Within r2SCAN+rVV10, C6H12Cl2GeSe2 (Cmc21) is found to have a mean atoms-in-molecules (AIM) charge on Ge of 0.97 e, a mean atoms-in-molecules (AIM) charge on C of -0.11 e, a mean atoms-in-molecules (AIM) charge on H of 0.05 e, a mean atoms-in-molecules (AIM) charge on Se of 0.17 e and a mean atoms-in-molecules (AIM) charge on Cl of -0.65 e. Within r2SCAN, Al8Mo3 (C2/m) is found to have a mean atoms-in-molecules (AIM) charge on Mo of -2.52 e and a mean atoms-in-molecules (AIM) charge on Al of 0.95 e. MgZr2Zn (Cm) was studied in r2SCAN, where its mean atoms-in-molecules (AIM) charge on Mg equals 1.39 e, its mean atoms-in-molecules (AIM) charge on Zr equals 0.00 e and its mean atoms-in-molecules (AIM) charge on Zn equals -1.39 e. Within r2SCAN, Lu5Si3C (P63/mcm) is found to have a mean atoms-in-molecules (AIM) charge on Lu of 1.58 e, a mean atoms-in-molecules (AIM) charge on Si of -1.94 e and a mean atoms-in-molecules (AIM) charge on C of -2.07 e. PdY2Ge2 (C2/m) was studied in r2SCAN, where its mean atoms-in-molecules (AIM) charge on Y equals 1.62 e, its mean atoms-in-molecules (AIM) charge on Pd equals -1.01 e and its mean atoms-in-molecules (AIM) charge on Ge equals -1.12 e. Within r2SCAN, SrCuAu4Sn2 (R-3m) is found to have a mean atoms-in-molecules (AIM) charge on Sr of 1.46 e, a mean atoms-in-molecules (AIM) charge on Cu of 0.36 e, a mean atoms-in-molecules (AIM) charge on Au of -0.73 e and a mean atoms-in-molecules (AIM) charge on Sn of 0.55 e. CuBaO2 (Cmcm) was studied in r2SCAN, where its mean atoms-in-molecules (AIM) charge on Ba equals 1.57 e, its mean atoms-in-molecules (AIM) charge on Cu equals 0.92 e and its mean atoms-in-molecules (AIM) charge on O equals -1.25 e. AlRhCoZr (F-43m) was studied in r2SCAN, where its mean atoms-in-molecules (AIM) charge on Zr equals 1.59 e, its mean atoms-in-molecules (AIM) charge on Co equals -0.84 e, its mean atoms-in-molecules (AIM) charge on Rh equals -2.12 e and its mean atoms-in-molecules (AIM) charge on Al equals 1.37 e. Within r2SCAN, Ca6TaO8 (Fm-3m) is found to have a mean atoms-in-molecules (AIM) charge on Ca of 1.51 e, a mean atoms-in-molecules (AIM) charge on Ta of 2.69 e and a mean atoms-in-molecules (AIM) charge on O of -1.47 e. CoTa4Ge (P4/mcc) was studied in r2SCAN, where its mean atoms-in-molecules (AIM) charge on Ta equals 0.67 e, its mean atoms-in-molecules (AIM) charge on Co equals -1.45 e and its mean atoms-in-molecules (AIM) charge on Ge equals -1.25 e. Within r2SCAN+U, FeBaF5 (C2/c) is found to have a mean atoms-in-molecules (AIM) charge on Ba of 1.77 e, a mean atoms-in-molecules (AIM) charge on Fe of 2.14 e and a mean atoms-in-molecules (AIM) charge on F of -0.78 e. Within r2SCAN, FeCoNi4S8 (F-43m) is found to have a mean atoms-in-molecules (AIM) charge on Ni of 0.78 e, a mean atoms-in-molecules (AIM) charge on Co of 0.83 e, a mean atoms-in-molecules (AIM) charge on Fe of 1.07 e and a mean atoms-in-molecules (AIM) charge on S of -0.63 e. Within r2SCAN, AuMg2Sr2 (C2/c) is found to have a mean atoms-in-molecules (AIM) charge on Sr of 1.21 e, a mean atoms-in-molecules (AIM) charge on Mg of 0.27 e and a mean atoms-in-molecules (AIM) charge on Au of -2.96 e. Within r2SCAN, Sc4TiTa3N8 (R-3m) is found to have a mean atoms-in-molecules (AIM) charge on Sc of 1.77 e, a mean atoms-in-molecules (AIM) charge on Ti of 1.79 e, a mean atoms-in-molecules (AIM) charge on Ta of 2.11 e and a mean atoms-in-molecules (AIM) charge on N of -1.90 e. Within r2SCAN, SnGa4Pt3Sr2 (P-4m2) is found to have a mean atoms-in-molecules (AIM) charge on Sr of 1.42 e, a mean atoms-in-molecules (AIM) charge on Pt of -1.36 e, a mean atoms-in-molecules (AIM) charge on Ga of 0.31 e and a mean atoms-in-molecules (AIM) charge on Sn of 0.00 e. Ga2AgCa3 (Cmmm) was studied in r2SCAN, where its mean atoms-in-molecules (AIM) charge on Ca equals 1.32 e, its mean atoms-in-molecules (AIM) charge on Ag equals -1.28 e and its mean atoms-in-molecules (AIM) charge on Ga equals -1.33 e. ZnHgLi2F8 (C2/m) was studied in r2SCAN, where its mean atoms-in-molecules (AIM) charge on Li equals 0.92 e, its mean atoms-in-molecules (AIM) charge on Hg equals 1.71 e, its mean atoms-in-molecules (AIM) charge on Zn equals 1.67 e and its mean atoms-in-molecules (AIM) charge on F equals -0.65 e. Ga2Pd2CaSr (P-3m1) was studied in r2SCAN, where its mean atoms-in-molecules (AIM) charge on Sr equals 1.39 e, its mean atoms-in-molecules (AIM) charge on Ca equals 1.39 e, its mean atoms-in-molecules (AIM) charge on Pd equals -1.22 e and its mean atoms-in-molecules (AIM) charge on Ga equals -0.18 e. Cu2NdSi2 (I4/mmm) was studied in r2SCAN, where its mean atoms-in-molecules (AIM) charge on Nd equals 1.53 e, its mean atoms-in-molecules (AIM) charge on Cu equals -0.30 e and its mean atoms-in-molecules (AIM) charge on Si equals -0.47 e. RhU2C2 (I4/mmm) was studied in r2SCAN, where its mean atoms-in-molecules (AIM) charge on U equals 1.83 e, its mean atoms-in-molecules (AIM) charge on Rh equals -0.57 e and its mean atoms-in-molecules (AIM) charge on C equals -1.55 e. Within r2SCAN+rVV10, C16H12BrNO (P-1) is found to have a mean atoms-in-molecules (AIM) charge on C of 0.10 e, a mean atoms-in-molecules (AIM) charge on H of 0.10 e, a mean atoms-in-molecules (AIM) charge on O of -1.25 e, a mean atoms-in-molecules (AIM) charge on N of -1.37 e and a mean atoms-in-molecules (AIM) charge on Br of -0.10 e. Pd3As2 (Ibam) was studied in r2SCAN, where its mean atoms-in-molecules (AIM) charge on Pd equals -0.09 e and its mean atoms-in-molecules (AIM) charge on As equals 0.13 e. Within r2SCAN, BaMg7Al5 (Imm2) is found to have a mean atoms-in-molecules (AIM) charge on Ba of 0.98 e and a mean atoms-in-molecules (AIM) charge on Al of -1.76 e. Cu5Si (Cm) was studied in r2SCAN, where its mean atoms-in-molecules (AIM) charge on Cu equals -0.01 e and its mean atoms-in-molecules (AIM) charge on Si equals 0.06 e. Ba2CdPaS5 (Cmc21) was studied in r2SCAN+rVV10, where its mean atoms-in-molecules (AIM) charge on Ba equals 1.49 e, its mean atoms-in-molecules (AIM) charge on Cd equals 0.87 e, its mean atoms-in-molecules (AIM) charge on Pa equals 2.21 e and its mean atoms-in-molecules (AIM) charge on S equals -1.21 e. Within r2SCAN, Al4ZnPt (I41/amd) is found to have a mean atoms-in-molecules (AIM) charge on Pt of -4.29 e, a mean atoms-in-molecules (AIM) charge on Zn of -2.47 e and a mean atoms-in-molecules (AIM) charge on Al of 1.69 e. Within r2SCAN+rVV10, C16H10O10Zn2 (P-1) is found to have a mean atoms-in-molecules (AIM) charge on Zn of 1.40 e, a mean atoms-in-molecules (AIM) charge on H of 0.30 e, a mean atoms-in-molecules (AIM) charge on C of 0.42 e and a mean atoms-in-molecules (AIM) charge on O of -1.26 e. Within r2SCAN+rVV10, C14H10N2OS (Pc) is found to have a mean atoms-in-molecules (AIM) charge on C of 0.17 e, a mean atoms-in-molecules (AIM) charge on H of 0.13 e, a mean atoms-in-molecules (AIM) charge on O of -1.22 e, a mean atoms-in-molecules (AIM) charge on N of -1.31 e and a mean atoms-in-molecules (AIM) charge on S of 0.23 e. NbGeSb (P4/nmm) was studied in r2SCAN, where its mean atoms-in-molecules (AIM) charge on Nb equals 0.97 e, its mean atoms-in-molecules (AIM) charge on Ge equals -0.44 e and its mean atoms-in-molecules (AIM) charge on Sb equals -0.53 e. Within r2SCAN+rVV10, C14H14N4O2 (P21/c) is found to have a mean atoms-in-molecules (AIM) charge on C of 0.42 e, a mean atoms-in-molecules (AIM) charge on H of 0.14 e, a mean atoms-in-molecules (AIM) charge on O of -1.24 e and a mean atoms-in-molecules (AIM) charge on N of -1.32 e. Within r2SCAN+rVV10, Ba2SeCl2 (P-3m1) is found to have a mean atoms-in-molecules (AIM) charge on Ba of 1.54 e, a mean atoms-in-molecules (AIM) charge on Se of -1.44 e and a mean atoms-in-molecules (AIM) charge on Cl of -0.82 e. Pd13V3 (Amm2) was studied in r2SCAN, where its mean atoms-in-molecules (AIM) charge on V equals 1.25 e and its mean atoms-in-molecules (AIM) charge on Pd equals -0.29 e.